Simulation summary

| Compound | System | Theory | Thickness between the outermost atoms [Å] | Shortest interatomic distance between a substituted site and the remainder of the film [Å] |
|---|---|---|---|---|
| HCdOF | thin (010)-oriented layer, ~11 Å thick, indexed on the ordered crystal's axes, outermost F replaced by Br | DFT-PBEsol | 11.38 | 2.221 |